With LAK on r²SCAN geometries, we obtain for an O atom (bonded to 1 In and 3 Zn; 3.83 Å from the defect) at interstitial H (charge +1; as a hydroxyl; nearest metals Zn at 2.4 Å, Zn at 2.4 Å, Zn at 2.5 Å, Zn at 2.6 Å and Zn at 2.7 Å) in In-Zn-O in the amorphous phase (In:Zn at. ratio 1:5) (remark: such values missed their lab check; a learned potential made the glass; includes a lasting rearrangement of the glass; the sign means little, as η is near 1) a C_Q (e²qQ/h) of ¹⁷O of -2.72 MHz.